DFT results

Within r2SCAN, Sc-doped tetragonal (P42/nmc) ZrO₂ with Sc on 6.25% of cation sites and compensating vacancies on 1.56% of O sites (epitaxially strained to the (111) plane of the polar phase at +3% biaxial strain, in its own lowest-energy orientation, single Zr₃₀Sc₂O₆₃ SQS) (remark: not checked against measurements; the tetragonal cell is distorted, and is tetragonal only on average) is found to have an average ion-clamped dielectric constant ε∞ of 4.92.

Within r2SCAN+rVV10, tetragonal (P42/nmc) ZrO2 with Gd on 6.25% of the cation sites and compensating vacancies on 1.56% of the O sites (clamped to the polar phase's (111) plane at -3% biaxial strain, in its own lowest orientation, one quasi-random Zr30Gd2O63 cell) (remark: not checked against measurements; the tetragonal cell is distorted, and is tetragonal only on average) is found to have an average ion-clamped dielectric constant ε∞ of 4.91.

Al-doped tetragonal (P42/nmc) Hf₀.₅Zr₀.₅O₂ with Al on 6.25% of cation sites and compensating vacancies on 1.56% of O sites (epitaxially strained to the (111) plane of the polar phase at -1% biaxial strain, in its own lowest-energy orientation, single Hf₁₅Zr₁₅Al₂O₆₃ SQS) was studied in r2SCAN+rVV10 (remark: not checked against measurements; the tetragonal cell is distorted, and is tetragonal only on average), where its average ion-clamped dielectric constant ε∞ equals 4.79.

the P42/nmc tetragonal modification of Hf₀.₅Zr₀.₅O₂ (epitaxially strained to the (111) plane of the polar phase at -2% biaxial strain, in its own lowest-energy orientation, single Hf₁₆Zr₁₆O₆₄ SQS) was studied in r2SCAN (remark: not checked against measurements; the tetragonal cell is distorted, and is tetragonal only on average), where its average ion-clamped dielectric constant ε∞ equals 4.76.

Within PBEsol, tetragonal (P42/nmc) Hf0.5Zr0.5O2 with B on 6.25% of the cation sites and compensating vacancies on 1.56% of the O sites (stress-free, one quasi-random Hf15Zr15B2O63 cell) (remark: not checked against measurements; the tetragonal cell is distorted, and is tetragonal only on average) is found to have an average ion-clamped dielectric constant ε∞ of 5.18.

ZrO₂ in the monoclinic P21/c phase (at its own relaxed lattice constants) was studied in r2SCAN+rVV10 (remark: not checked against measurements), where its average ion-clamped dielectric constant ε∞ equals 4.89.

Within LDA, vacancy-compensated Sb-doped Hf₀.₅Zr₀.₅O₂ (monoclinic, P21/c) with 6.25% Sb on cation sites and 1.56% vacancies on O sites (zero pressure, one Hf₁₅Zr₁₅Sb₂O₆₃ SQS) (remark: not checked against measurements) is found to have an average ion-clamped dielectric constant ε∞ of 5.31.

polar orthorhombic (Pca21) ZrO2 with Bi on 18.8% of the cation sites and compensating vacancies on 4.69% of the O sites (stress-free, one quasi-random Zr26Bi6O61 cell) was studied in HSE06 (remark: not checked against measurements; a more distorted form of the stress-free polar phase is lower), where its average ion-clamped dielectric constant ε∞ equals 4.87.

Within PBEsol, Lu-doped tetragonal (P42/nmc) ZrO₂ with Lu on 6.25% of cation sites and compensating vacancies on 1.56% of O sites (zero pressure, one Zr₃₀Lu₂O₆₃ SQS) (remark: not checked against measurements) is found to have an average ion-clamped dielectric constant ε∞ of 5.51.

Zn-doped tetragonal (P42/nmc) HfO₂ with Zn on 9.38% of cation sites and compensating vacancies on 4.69% of O sites (zero pressure, one Hf₂₉Zn₃O₆₁ SQS) was studied in LDA (remark: not checked against measurements; the tetragonal cell is distorted, and is tetragonal only on average), where its average ion-clamped dielectric constant ε∞ equals 5.05.

Within LDA, polar orthorhombic (Pca21) ZrO2 with Gd on 6.25% of the cation sites and Ta on 6.25% of the cation sites (stress-free, one quasi-random Zr28Gd2Ta2O64 cell) (remark: not checked against measurements) is found to have an average ion-clamped dielectric constant ε∞ of 5.50.

Within LDA, Hf₀.₅Zr₀.₅O₂, tetragonal, S.G. P42/nmc, cation sites 3.12% Mg and 3.12% W (zero pressure, one Hf₁₅Zr₁₅MgWO₆₄ SQS) (remark: not checked against measurements; the cell is held, and may deform if free) is found to have an average ion-clamped dielectric constant ε∞ of 5.40.

Gd,Ce-codoped t-HfO₂ (P42/nmc) with 12.5% Gd and 6.25% Ce on the cation sublattice and 3.12% of O sites vacant for charge compensation (zero pressure, one Hf₂₆Gd₄Ce₂O₆₂ SQS) was studied in PBEsol (remark: not checked against measurements; the tetragonal cell is distorted, and is tetragonal only on average), where its average ion-clamped dielectric constant ε∞ equals 5.26.

Within PBEsol, the monoclinic P21/c phase of ZrO₂ with 12.5% of its cations replaced by germanium atoms grouped on neighbouring sites (fully relaxed Zr₂₈Ge₄O₆₄ supercell) (remark: not checked against measurements) is found to have an average ion-clamped dielectric constant ε∞ of 5.25.

Within r2SCAN+rVV10, Cr-substituted polar orthorhombic ZrO₂ with Cr on 12.5% of cation sites and 3.12% of the O sites vacant to compensate it (zero pressure, one Zr₂₈Cr₄O₆₂ SQS) (remark: not checked against measurements) is found to have an average ion-clamped dielectric constant ε∞ of 5.12.

tetragonal (P42/nmc) Hf0.5Zr0.5O2 with Al on 6.25% of the cation sites, Ce on 3.12% of the cation sites and compensating vacancies on 1.56% of the O sites (stress-free, one quasi-random Zr15Hf14Al2CeO63 cell) was studied in r2SCAN+rVV10 (remark: not checked against measurements; the tetragonal cell is distorted, and is tetragonal only on average; the cell is held, and may deform if free), where its average ion-clamped dielectric constant ε∞ equals 4.85.